Simulation summary

| compound | symmetry | system | functional | remark | energy relative to the I41md phase [meV per atom] |
|---|---|---|---|---|---|
| NbP | P6₃/mmc | wurtzite starting geometry | r2SCAN meta-GGA | doubtful: it includes the strain energy of another functional's geometry | 413.5 |
| NbAs | P63mc | - | PET-MAD-S 1.6 (machine-learned potential) | doubtful: it relaxed to a cell whose proportions differ from the given one's by over 8% | 823.0 |
| TaAs | Fm-3m | - | PW91 | doubtful: it includes the strain energy of another functional's geometry | 558.4 |
| WC-type NbN | - | - | WC | doubtful: it includes the strain energy of another functional's geometry | -29.64 |